Simulation summary

Compound & Symmetry & Case & Theory & Remark & Result \\
\hline
V4MoCr3 & Pmmm & neutral Cr vacancy (14-fold site), 32-atom cell & TM & - & density of states within about 0.4 eV of the Fermi level 1.062 states/eV per atom \\
SnCoLa$_{3}$ & #221 & substitutional copper impurity at the cobalt site, 1-in-8 replacement & HISS & - & density of states within about 0.4 eV of the Fermi level 0.454 states/eV per atom \\
Mo$_{3}$TiS$_{4}$Se$_{4}$ & #156 & substitutional phosphorus impurity at the sulfur site (site 1 of 4), 1-in-16 replacement & MVS & - & density of states within about 0.4 eV of the Fermi level 0.176 states/eV per atom \\
GaZnMg & #187 & substitutional indium impurity at the zinc site, 1-in-12 replacement & MS-PBEl & - & density of states within about 0.4 eV of the Fermi level 0.277 states/eV per atom \\
CuPt$_{3}$ & #12 & neutral nitrogen in an interstitial position, supercell size: 36 atoms & r2SCAN & - & density of states within about 0.4 eV of the Fermi level 0.891 states/eV per atom \\
Cu$_{3}$Mn$_{3}$Se$_{8}$ & #166 & neutral copper-site vacancy (4-fold site), supercell size: 28 atoms & r²SCAN+rVV10 & - & density of states within about 0.4 eV of the Fermi level 0.493 states/eV per atom; spin polarisation near the Fermi level 36.20 %; net spin moment of the cell 17.39 μB; largest spin moment on one atom 3.616 μB \\
SrCu3O4 & Cmmm & - & PBEsol & doubtful: the moment doesn't fit the electron count, so bands are partly filled on this k-mesh & density of states within about 0.4 eV of the Fermi level 0.333 states/eV per atom; spin polarisation near the Fermi level 4.02 %; largest spin moment on one atom 0.189 μB \\
Cr$_{2}$Ta$_{4}$C$_{3}$ & #156 & neutral chromium-site vacancy (site 1 of 2), supercell size: 36 atoms & PBEsol & - & density of states within about 0.4 eV of the Fermi level 0.471 states/eV per atom \\
GaAlAsSb & Pmm2 & - & PBEsol & - & density of states within about 0.4 eV of the Fermi level 0.423 states/eV per atom \\
tetragonal Fe2B & I4/mcm & Ag substituting for Fe, 1 in 16 & r²SCAN+rVV10 & - & density of states within about 0.4 eV of the Fermi level 0.424 states/eV per atom; spin polarisation near the Fermi level -42.25 %; net spin moment of the cell 34.88 μB; largest spin moment on one atom 2.626 μB \\
Ti2C & Fd-3m & - & HSE06 & - & density of states within about 0.4 eV of the Fermi level 0.331 states/eV per atom \\
Al$_{2}$W$_{3}$Zr$_{3}$C$_{4}$ & #156 & - & SOGGA & - & density of states within about 0.4 eV of the Fermi level 0.429 states/eV per atom \\
InAu$_{2}$Hf & #225 & substitutional tin impurity at the indium site, 1-in-8 replacement & PBEsol & - & density of states within about 0.4 eV of the Fermi level 0.344 states/eV per atom \\
Cu$_{6}$AgIr & #123 & - & PBEsol & - & density of states within about 0.4 eV of the Fermi level 0.622 states/eV per atom \\
Hg$_{2}$Yb & #191 & substitutional lanthanum impurity at the ytterbium site, 1-in-12 replacement & HSE06 & - & density of states within about 0.4 eV of the Fermi level 0.386 states/eV per atom \\
Cr$_{3}$Cu$_{2}$SbS$_{8}$ & #166 & - & r2SCAN & - & density of states within about 0.4 eV of the Fermi level 0.257 states/eV per atom; spin polarisation near the Fermi level 27.83 %; largest spin moment on one atom 2.863 μB \\
Cu$_{4}$Ni$_{3}$Co & #115 & substitutional iron impurity at the cobalt site, 1-in-4 replacement & PBEsol & - & density of states within about 0.4 eV of the Fermi level 0.997 states/eV per atom; spin polarisation near the Fermi level -51.12 %; net spin moment of the cell 12.21 μB; largest spin moment on one atom 2.822 μB \\
Co$_{3}$Ru$_{3}$Ta$_{2}$ & #115 & - & r²SCAN+rVV10 & - & density of states within about 0.4 eV of the Fermi level 1.004 states/eV per atom \\
SnPdAg$_{2}$ & #187 & substitutional indium impurity at the palladium site, 1-in-9 replacement & vdW-DF2 & doubtful & density of states within about 0.4 eV of the Fermi level 0.462 states/eV per atom \\
ScYB$_{4}$ & #191 & substitutional zirconium impurity at the yttrium site, 1-in-9 replacement & PBEsol & - & density of states within about 0.4 eV of the Fermi level 0.309 states/eV per atom \\
PtCo$_{2}$Ti & #131 & substitutional zirconium impurity at the titanium site, 1-in-8 replacement & PBEsol & - & density of states within about 0.4 eV of the Fermi level 0.955 states/eV per atom; spin polarisation near the Fermi level -41.99 %; net spin moment of the cell 12.87 μB; largest spin moment on one atom 1.030 μB \\
MoNbS$_{3}$Se & #1 & - & HSE06+D3(BJ) & - & density of states within about 0.4 eV of the Fermi level 0.289 states/eV per atom \\
Ag & - & - & LDA & doubtful & density of states within about 0.4 eV of the Fermi level 0.286 states/eV per atom \\
AlFe$_{3}$Si$_{2}$ & #123 & substitutional cobalt impurity at the iron site (next to 4 Al, 6 Fe and 4 Si), 1-in-12 replacement & HSE06 & - & density of states within about 0.4 eV of the Fermi level 0.156 states/eV per atom \\